Simulation summary

With transition-state theory on r2SCAN+rVV10, we obtain for one CH4 molecule in a-SiBCN containing 8 at.% H (Si28B24N54C8H10 cell) (bottleneck of one simulation box, ring composition Si8B3N11, nearest atom of the unperturbed glass 1.61 Å from the center, minimum guest–host separation r(H···H) = 1.89 Å) (remark: not checked against measurements; the glass is a bond-switching model; for the intact gas, which may also react with the glass; uncertain by an order of magnitude or more; a real film may be far more permeable) a log₁₀ gas permeability in mol·m/(m²·s·Pa), that cell, dilute limit, 200 °C of -37.8 and a log₁₀ gas permeability in mol·m/(m²·s·Pa), that cell, dilute limit, 400 °C of -31.1.

With transition-state theory on r2SCAN+rVV10, we obtain for one H2 molecule in amorphous-phase MgSiO3 (remark: not checked against measurements; a learned potential made the glass; uncertain by an order of magnitude or more; a real film may be far more permeable; in some cells counted from a lower form of the glass, or a lower path may be missing) a log10 permeability in mol/(m s Pa) at 25 °C (dilute-gas limit, median of 5 cells) of -37.8, a log10 permeability in mol/(m s Pa) at 200 °C (dilute-gas limit, median of 5 cells) of -28.8, a log10 permeability in mol/(m s Pa) at 400 °C (dilute-gas limit, median of 5 cells) of -24.3 and a log10 permeability in mol/(m s Pa) at 900 °C (dilute-gas limit, median of 5 cells) of -19.6.

Calculations on one CH4 molecule in hydrogenated amorphous carbon (a-C:H, 36 at.% H, C96H54 cell) with transition-state theory on rev-vdW-DF2 on r2SCAN+rVV10 geometries (remark: not checked against measurements; the glass is a bond-switching model; uncertain by an order of magnitude or more; a real film may be far more permeable; in some cells a lower path may be missing) yield a log10 permeability in mol/(m s Pa) at 25 °C (dilute-gas limit, median of 5 cells) of -59.1, a log10 permeability in mol/(m s Pa) at 200 °C (dilute-gas limit, median of 5 cells) of -42.9 and a log10 permeability in mol/(m s Pa) at 400 °C (dilute-gas limit, median of 5 cells) of -34.7.

With transition-state theory on r2SCAN+rVV10, we obtain for one Xe atom in H-free amorphous silicon oxycarbide with 9 at.% C (Si42C10O64 model) (at the migration bottleneck of one glass model, inside a ring with 10 Si, 1 C and 9 O members, centred 2 Å from the nearest atom before gas insertion, tightest contact 2.75 Å from guest Xe to host O) (remark: not checked against measurements; the glass is a bond-switching model; uncertain by an order of magnitude or more; a real film may be far more permeable) a log₁₀ gas permeability in mol·m/(m²·s·Pa), that cell, dilute limit, 200 °C of -36.5, a log₁₀ gas permeability in mol·m/(m²·s·Pa), that cell, dilute limit, 400 °C of -29.9 and a log₁₀ gas permeability in mol·m/(m²·s·Pa), that cell, dilute limit, 900 °C of -23.2.

Calculations on one HCl molecule in amorphous SiOCN with 11% H (modelled as Si40O40N18C10H14) with transition-state theory on rev-vdW-DF2 on r2SCAN+rVV10 geometries (remark: not checked against measurements; the glass is a bond-switching model; may hold only below about 10^3 Pa; for the intact gas, which may also react with the glass; uncertain by an order of magnitude or more; a real film may be far more permeable) yield a log10 permeability in mol/(m s Pa) at 25 °C (dilute-gas limit, median of 5 cells) of -35.9.

With transition-state theory on PBE0-D3(BJ) on r2SCAN+rVV10 geometries, we obtain for one H2 molecule in organosilicate glass (SiCOH) with two methyl groups to three Si (modelled as Si27C18O45H54) (remark: not checked against measurements; the glass is a bond-switching model; uncertain by an order of magnitude or more; a real film may be far more permeable; in some cells the top is approximate, as no saddle converged) a log10 permeability in mol/(m s Pa) at 25 °C (dilute-gas limit, median of 5 cells) of -14.0, a log10 permeability in mol/(m s Pa) at 200 °C (dilute-gas limit, median of 5 cells) of -13.4 and a log10 permeability in mol/(m s Pa) at 400 °C (dilute-gas limit, median of 5 cells) of -13.1.

Calculations on one triplet O2 molecule in amorphous-phase Si2N2O (at the bottleneck of one simulation cell, centered 1.92 Å from the nearest atom of the unperturbed glass, shortest guest–host contact O···Si 1.99 Å) with transition-state theory on r2SCAN+rVV10 (remark: not checked against measurements; a learned potential made the glass; the search can miss sites where the gas takes an electron or reacts; for the intact gas, which may also react with the glass; the gas reacts beyond the saddle; the gas is partly an ion, which semilocal DFT favours; some of the gas's spin passes to the glass; uncertain by an order of magnitude or more; a real film may be far more permeable) yield a log₁₀ gas permeability in mol·m/(m²·s·Pa), that cell, dilute limit, 25 °C of -57.1, a log₁₀ gas permeability in mol·m/(m²·s·Pa), that cell, dilute limit, 200 °C of -41.9, a log₁₀ gas permeability in mol·m/(m²·s·Pa), that cell, dilute limit, 400 °C of -34.1 and a log₁₀ gas permeability in mol·m/(m²·s·Pa), that cell, dilute limit, 900 °C of -26.2.

With transition-state theory on r2SCAN+rVV10, we obtain for one Kr atom in low-density SiO2 glass (bottleneck of one cell, ring = 10 Si + 10 O, d(bottleneck center–nearest atom) = 2.87 Å in the unperturbed host, guest–host d_min = 3.01 Å for Kr···O) (remark: not checked against measurements; the glass is a bond-switching model; may hold only below about 10^5 Pa; uncertain by an order of magnitude or more; a real film may be far more permeable) a log₁₀ gas permeability in mol·m/(m²·s·Pa), that cell, dilute limit, 25 °C of -14.5.

With transition-state theory on r2SCAN+rVV10, we obtain for one Ar atom in amorphous silicon oxyfluoride (SiOF) whose F atomic fraction is 7% (represented by Si36F8O68) (bottleneck of one cell, ring = 7 Si + 7 O, d(bottleneck center–nearest atom) = 2.01 Å in the unperturbed host, guest–host d_min = 2.72 Å for Ar···O) (remark: not checked against measurements; the glass is a bond-switching model; may hold only below about 10^5 Pa; uncertain by an order of magnitude or more; a real film may be far more permeable) a log₁₀ gas permeability in mol·m/(m²·s·Pa), that cell, dilute limit, 25 °C of -28.0.

Calculations on one H2O molecule in hydrogenated a-Si containing 10 atomic percent hydrogen (represented by H12Si108) with transition-state theory on PBE0-D3(BJ) on r2SCAN+rVV10 geometries (remark: not checked against measurements; a learned potential made the glass; may hold only below about 10^4 Pa; for the intact gas, which may also react with the glass; uncertain by an order of magnitude or more; a real film may be far more permeable; in some cells the gas is partly an ion, which semilocal DFT favours, or a lower path may be missing, or what the saddle joins is unconfirmed, or one of the path's saddles is unconfirmed, so the barrier may be too low) yield a log10 permeability in mol/(m s Pa) at 25 °C (dilute-gas limit, median of 5 cells) of -58.5.

With transition-state theory on r2SCAN+rVV10, we obtain for one CO2 molecule in amorphous SiO2 with one OH group to six Si (modelled as Si36O75H6) (at one cell's bottleneck, centred 0.7 Å from the nearest atom of the undisturbed glass, closest contact O to H 1.97 Å) (remark: not checked against measurements; the glass is a bond-switching model; may hold only below about 10^4 Pa; a lower path may be missing; uncertain by an order of magnitude or more; a real film may be far more permeable) a log₁₀ gas permeability in mol·m/(m²·s·Pa), that cell, dilute limit, 25 °C of -24.1.

Calculations on one CO molecule in amorphous organosilicate dielectric (SiCOH) with a CH2 bridge fraction of 0.25 (model composition Si32C16O48H32) (at the bottleneck of one cell, ring of 8 Si, 2 C and 6 O atoms, centered 2.13 Å from the nearest atom of the unperturbed glass, shortest contact O–H 2.21 Å) with transition-state theory on r2SCAN+rVV10 (remark: not checked against measurements; the glass is a bond-switching model; uncertain by an order of magnitude or more; a real film may be far more permeable) yield a log₁₀ gas permeability in mol·m/(m²·s·Pa), that cell, dilute limit, 25 °C of -29.8, a log₁₀ gas permeability in mol·m/(m²·s·Pa), that cell, dilute limit, 200 °C of -24.6 and a log₁₀ gas permeability in mol·m/(m²·s·Pa), that cell, dilute limit, 400 °C of -21.8.

Calculations on one H2 molecule in sp²-bonded a-BN (bottleneck of one cell, ring = 7 B + 7 N, d(bottleneck center–nearest atom) = 2 Å in the unperturbed host, guest–host d_min = 1.93 Å for H···N) with transition-state theory on r2SCAN+rVV10 (remark: not checked against measurements; the glass is a bond-switching model; for the intact gas, which may also react with the glass; uncertain by an order of magnitude or more; a real film may be far more permeable) yield a log₁₀ gas permeability in mol·m/(m²·s·Pa), that cell, dilute limit, 25 °C of -41.2, a log₁₀ gas permeability in mol·m/(m²·s·Pa), that cell, dilute limit, 200 °C of -31.0 and a log₁₀ gas permeability in mol·m/(m²·s·Pa), that cell, dilute limit, 400 °C of -25.8.

Calculations on one NO molecule in BPSG dielectric containing three boron and two phosphorus atoms per 14 silicon atoms (represented by Si28B6P4O75) (in the ring of 4 Si, 1 B, 2 P and 7 O atoms forming one cell's bottleneck, centered 1.88 Å from the closest atom of the undeformed glass, with a closest contact of 2.33 Å between N and O) with transition-state theory on r2SCAN+rVV10 (remark: not checked against measurements; the glass is a bond-switching model; the search can miss sites where the gas takes an electron or reacts; uncertain by an order of magnitude or more; a real film may be far more permeable) yield a log₁₀ gas permeability in mol·m/(m²·s·Pa), that cell, dilute limit, 25 °C of -32.6, a log₁₀ gas permeability in mol·m/(m²·s·Pa), that cell, dilute limit, 200 °C of -26.4, a log₁₀ gas permeability in mol·m/(m²·s·Pa), that cell, dilute limit, 400 °C of -23.2 and a log₁₀ gas permeability in mol·m/(m²·s·Pa), that cell, dilute limit, 900 °C of -19.9.

Calculations on one Kr atom in amorphous SiN:H network in which H makes up 20% of the atoms (Si44N62H26 cell) (at the migration bottleneck of one model cell, inside a ring containing 6 Si and 6 N, centre 0.92 Å from the nearest atom of the guest-free glass, minimum guest–host distance 2.26 Å (Kr–H)) with transition-state theory on r2SCAN+rVV10 (remark: not checked against measurements; the glass is a bond-switching model; uncertain by an order of magnitude or more; a real film may be far more permeable) yield a log₁₀ gas permeability in mol·m/(m²·s·Pa), that cell, dilute limit, 25 °C of -102.1, a log₁₀ gas permeability in mol·m/(m²·s·Pa), that cell, dilute limit, 200 °C of -69.7 and a log₁₀ gas permeability in mol·m/(m²·s·Pa), that cell, dilute limit, 400 °C of -53.3.

With transition-state theory on r2SCAN+rVV10, we obtain for one NH3 molecule in a-SiCN:H (39 at.% H, Si36N22C28H54) (bottleneck of one simulation box, ring composition Si12C5N7, nearest atom of the unperturbed glass 1.38 Å from the center, minimum guest–host separation r(H···H) = 1.83 Å) (remark: not checked against measurements; the glass is a bond-switching model; may hold only below about 10^4 Pa; a lower path may be missing; uncertain by an order of magnitude or more; a real film may be far more permeable) a log₁₀ gas permeability in mol·m/(m²·s·Pa), that cell, dilute limit, 25 °C of -37.4.